{"compound": "Pt₅Al₂Si", "space_group": "#55", "method": "DFT (r2SCAN)", "imaginary part of the interband dielectric function at 3 eV": 14, "imaginary part of the interband dielectric function at 5 eV": 7.8}
{"compound": "YPdAgAu", "space_group": "#216", "method": "DFT (r2SCAN)", "imaginary part of the interband dielectric function at 3 eV": 7.5, "imaginary part of the interband dielectric function at 5 eV": 8.0}
{"compound": "La₂Pd₅", "space_group": "#66", "method": "DFT (r2SCAN)", "imaginary part of the interband dielectric function at 0.5 eV": 67, "imaginary part of the interband dielectric function at 0.75 eV": 42, "imaginary part of the interband dielectric function at 1 eV": 24, "imaginary part of the interband dielectric function at 1.25 eV": 19, "imaginary part of the interband dielectric function at 1.5 eV": 17, "imaginary part of the interband dielectric function at 2 eV": 15}
{"compound": "CaMg₄Ga₂", "space_group": "#65", "method": "DFT (r2SCAN)", "imaginary part of the interband dielectric function at 0.5 eV": 36, "imaginary part of the interband dielectric function at 0.75 eV": 43, "imaginary part of the interband dielectric function at 1 eV": 34, "imaginary part of the interband dielectric function at 1.25 eV": 22, "imaginary part of the interband dielectric function at 1.5 eV": 25, "imaginary part of the interband dielectric function at 2 eV": 20}
{"compound": "Ti₃NbRu₄", "space_group": "#47", "method": "DFT (r2SCAN)", "imaginary part of the interband dielectric function at 0.5 eV": 46, "imaginary part of the interband dielectric function at 0.75 eV": 36, "imaginary part of the interband dielectric function at 1 eV": 24, "imaginary part of the interband dielectric function at 1.25 eV": 20, "imaginary part of the interband dielectric function at 1.5 eV": 21, "imaginary part of the interband dielectric function at 2 eV": 33}
{"compound": "SmPtSn", "space_group": "#189", "method": "DFT (r2SCAN)", "imaginary part of the interband dielectric function at 3 eV": 18, "imaginary part of the interband dielectric function at 5 eV": 9.2}
{"compound": "Sc₃ZrSn₂", "space_group": "#65", "method": "DFT (r2SCAN)", "imaginary part of the interband dielectric function at 3 eV": 13, "imaginary part of the interband dielectric function at 5 eV": 9.4}
{"compound": "CaMgZn", "space_group": "#189", "method": "DFT (r2SCAN)", "imaginary part of the interband dielectric function at 3 eV": 4.8, "imaginary part of the interband dielectric function at 5 eV": 3.0}
{"compound": "UNi₂Ru", "space_group": "#123", "method": "DFT (r2SCAN)", "imaginary part of the interband dielectric function at 0.5 eV": 37, "imaginary part of the interband dielectric function at 0.75 eV": 35, "imaginary part of the interband dielectric function at 1 eV": 37, "imaginary part of the interband dielectric function at 1.25 eV": 39, "imaginary part of the interband dielectric function at 1.5 eV": 31, "imaginary part of the interband dielectric function at 2 eV": 27}
{"compound": "LaPd₄Au₂", "space_group": "#139", "method": "DFT (r2SCAN)", "imaginary part of the interband dielectric function at 0.5 eV": 53, "imaginary part of the interband dielectric function at 0.75 eV": 42, "imaginary part of the interband dielectric function at 1 eV": 37, "imaginary part of the interband dielectric function at 1.25 eV": 32, "imaginary part of the interband dielectric function at 1.5 eV": 25, "imaginary part of the interband dielectric function at 2 eV": 18}
{"compound": "Sr₂AgGe", "space_group": "#225", "method": "DFT (r2SCAN)", "imaginary part of the interband dielectric function at 0.5 eV": 30, "imaginary part of the interband dielectric function at 0.75 eV": 15, "imaginary part of the interband dielectric function at 1 eV": 7.6, "imaginary part of the interband dielectric function at 1.25 eV": 8.6, "imaginary part of the interband dielectric function at 1.5 eV": 9.9, "imaginary part of the interband dielectric function at 2 eV": 15}
{"compound": "PdAuGa₂", "space_group": "#11", "method": "DFT (r2SCAN)", "imaginary part of the interband dielectric function at 3 eV": 11, "imaginary part of the interband dielectric function at 5 eV": 7.3}
{"compound": "YCoAl₁₁", "space_group": "#12", "method": "DFT (r2SCAN)", "imaginary part of the interband dielectric function at 0.5 eV": 157, "imaginary part of the interband dielectric function at 0.75 eV": 100, "imaginary part of the interband dielectric function at 1 eV": 72, "imaginary part of the interband dielectric function at 1.25 eV": 56, "imaginary part of the interband dielectric function at 1.5 eV": 42, "imaginary part of the interband dielectric function at 2 eV": 31}
{"compound": "Y₂In₂Al", "space_group": "#12", "method": "DFT (r2SCAN)", "imaginary part of the interband dielectric function at 0.5 eV": 71, "imaginary part of the interband dielectric function at 0.75 eV": 38, "imaginary part of the interband dielectric function at 1 eV": 28, "imaginary part of the interband dielectric function at 1.25 eV": 22, "imaginary part of the interband dielectric function at 1.5 eV": 19, "imaginary part of the interband dielectric function at 2 eV": 18}
{"compound": "Pt₂TiSn", "space_group": "#63", "method": "DFT (r2SCAN)", "imaginary part of the interband dielectric function at 0.5 eV": 37, "imaginary part of the interband dielectric function at 0.75 eV": 31, "imaginary part of the interband dielectric function at 1 eV": 38, "imaginary part of the interband dielectric function at 1.25 eV": 33, "imaginary part of the interband dielectric function at 1.5 eV": 29, "imaginary part of the interband dielectric function at 2 eV": 23}
{"compound": "Y5GeSe4", "space_group": "Immm", "method": "DFT (r2SCAN)", "imaginary part of the interband dielectric function at 3 eV": 5.5, "imaginary part of the interband dielectric function at 5 eV": 6.6}